Computed values

Calculations on a near-interface O vacancy at Al2O3 on cation-terminated In0.5Ga0.5As(001) (0.0 Å into the amorphous Al2O3 from interface 2, the lower cation-terminated (001) face of In0.5Ga0.5As against Al2O3, total charge +1, reaction: H in the O vacancy → the vacancy + H on a nearby anion) with HSE06 + transition-state theory with a kT/h prefactor (remark: one path at one site in one model; not checked against measurements) yield a log₁₀ of the forward reaction rate (s⁻¹) including zero-point energy at 125 °C of -10.5 and a log₁₀ of the forward reaction rate (s⁻¹) including zero-point energy at 400 °C of -0.7.
With HISS + transition-state theory with a kT/h prefactor, we obtain for a regular hafnium–oxygen bond near the interface of amorphous HfO2 on monolayer WSe2 (2.4 Å into the amorphous HfO2 from interface 1, total charge 0, reaction: Hf-O + HF → Hf-F + H-O) (remark: one path at one site in one model; not checked against measurements) a log₁₀ of the forward reaction rate (s⁻¹) including zero-point energy at 125 °C of -0.3, a log₁₀ of the forward reaction rate (s⁻¹) including zero-point energy at 400 °C of 5.3, a log10 of the ZPE-corrected reverse rate constant in s⁻¹ at 125 °C of -3.8 and a log10 of the ZPE-corrected reverse rate constant in s⁻¹ at 400 °C of 3.3.
With r2SCAN + transition-state theory with a kT/h prefactor, we obtain for a V_O defect in the vicinity of the interface between HfO2/SiO2 and Si0.75Ge0.25(001) coherently strained to Si (2.6 Å into the amorphous SiO2 from interface 1, the upper (001) face of Si0.75Ge0.25 against SiO2, total charge 0, reaction: among the atoms of Si-Si + HF, a step that breaks F-H and forms Hf-O, O-Hf, Si-H and Si-F) (remark: one path at one site in one model; a more direct path may be much lower; the reactants have a lower arrangement; not checked against measurements) a log₁₀ of the forward reaction rate (s⁻¹) including zero-point energy at 125 °C of 6.0 and a log₁₀ of the forward reaction rate (s⁻¹) including zero-point energy at 400 °C of 9.0.
Calculations on a Ge dangling bond (backed by two Si and one Ge) near the interface of SiO2 on relaxed Si0.5Ge0.5(001) (0.9 Å into the Si0.5Ge0.5 from interface 1, total charge 0, reaction: Ge-H + H2O → Ge-OH + H2) with HISS + transition-state theory with a kT/h prefactor (remark: one path at one site in one model; not checked against measurements) yield a log₁₀ of the forward reaction rate (s⁻¹) including zero-point energy at 125 °C of -15.2, a log₁₀ of the forward reaction rate (s⁻¹) including zero-point energy at 400 °C of -3.5, a log10 of the ZPE-corrected reverse rate constant in s⁻¹ at 125 °C of 1.2 and a log10 of the ZPE-corrected reverse rate constant in s⁻¹ at 400 °C of 6.2.
With r2SCAN + transition-state theory with a kT/h prefactor, we obtain for near-interface Si dangling bond (back bonds: 2 Si, 1 O) in Al2O3 on Si(001) (0.6 Å into the Si from interface 1, the upper (001) face of Si against Al2O3, total charge 0, reaction: Si-H + NH3 → Si-NH2 + H2) (remark: one path at one site in one model; the bonds that change differ from those named; not checked against measurements) a log₁₀ of the forward reaction rate (s⁻¹) including zero-point energy at 125 °C of 0.9 and a log₁₀ of the forward reaction rate (s⁻¹) including zero-point energy at 400 °C of 6.0.
With HSE06 + transition-state theory with a kT/h prefactor, we obtain for a trivalent silicon defect bonded to three oxygen atoms near the SiO2/Si(111) interface in model 2 (1.2 Å into the amorphous SiO2 from interface 1, total charge 0, reaction: Si• + H2 → Si-H + H) (remark: one path at one site in one model; this method missed its lab check) a log₁₀ of the forward reaction rate (s⁻¹) including zero-point energy at 125 °C of 8.9 and a log₁₀ of the forward reaction rate (s⁻¹) including zero-point energy at 400 °C of 10.8.
Calculations on a twofold-coordinated O with a dangling bond (bonded to two Al) near the a-Al2O3/monolayer-MoS2 interface (2.1 Å into the amorphous Al2O3 from interface 2, total charge 0, reaction: O-H → bare O + H on a nearby anion) with HISS + transition-state theory with a kT/h prefactor (remark: one path at one site in one model; not checked against measurements) yield a log₁₀ of the forward reaction rate (s⁻¹) including zero-point energy at 125 °C of -4.6, a log₁₀ of the forward reaction rate (s⁻¹) including zero-point energy at 400 °C of 2.8, a log10 of the ZPE-corrected reverse rate constant in s⁻¹ at 125 °C of 8.5 and a log10 of the ZPE-corrected reverse rate constant in s⁻¹ at 400 °C of 10.5.
Calculations on a C₃≡Si• centre near the nitrided SiO2/4H-SiC interfaces on the polar faces (0.7 Å into the 4H-SiC from interface 1, the Si face, (0001), of 4H-SiC against nitrided SiO2, total charge 0, reaction: Si-H → H in one of that atom's back bonds) with HSE06 + transition-state theory with a kT/h prefactor (remark: one path at one site in one model; this method missed its lab check) yield a log₁₀ of the forward reaction rate (s⁻¹) including zero-point energy at 125 °C of -28.9 and a log₁₀ of the forward reaction rate (s⁻¹) including zero-point energy at 400 °C of -11.6.